Crystal & Space group & Case & Functional & Result \\
\hline
Ag1 Au1 Pt2 & #10 & (001) biaxial strain, ε = -1% & SOGGA & average DOS within approximately ±0.2 eV of the Fermi level 0.464 states/eV per atom; average v$_{F}$ 6.620 10⁵ m/s; strain-induced change in total energy 3.685 meV per atom; mean in-plane stress σ$_{∥}$ (positive = tensile) -4.182 GPa \\
Ge2 Zr1 & #70 & - & optB86b-vdW & average DOS within approximately ±0.2 eV of the Fermi level 0.334 states/eV per atom \\
Se1 V1 & #187 & lattice parameters set to TiSe values & r2SCAN+rVV10 & average DOS within approximately ±0.2 eV of the Fermi level 1.012 states/eV per atom; average v$_{F}$ 2.673 10⁵ m/s \\
Al3 As2 B1 N2 & #156 & - & r2SCAN+SOC & average DOS within approximately ±0.2 eV of the Fermi level 0.062 states/eV per atom \\